Crystal; Case; Method; Remark; ¹⁷O QCC (C_Q) [MHz]
a-InGaZnO4; "O atom (bonded to 2 In and 1 Ga; 3.40 Å from the defect) at an O vacancy holding one H (charge +1; as H on metal; the missing O was bonded to 1 In and 2 Ga; nearest metals Ga at 1.9 Å, Ga at 2.1 Å, In at 2.3 Å, Zn at 2.8 Å and Zn at 3.1 Å)"; LAK on r²SCAN geometries; "such values missed their lab check; a learned potential made the glass; includes a lasting rearrangement of the glass"; 3.97